First-principles data

We ran GGA-PBEsol on the (010) surface of CsLiCdO2 (space group P-1) (11.2 Å film) and found that its VBM depth below vacuum is 3.8 eV. When ordered FrBr0.8I0.2 (space group Immm, orthorhombic) is calculated with GGA-PBEsol (remark: doubtful), the hole eff. mass (directional harmonic avg.) is 1.126 m_0.